HSE06 predicts that MgZnCdO3 (Cm, no. 8) (remark: doubtful: it includes the strain energy of another functional's geometry) has an excess enthalpy over a mechanical mixture of P3m1 MgZn2O3 and P3m1 MgCd2O3 of 2.768 meV per atom.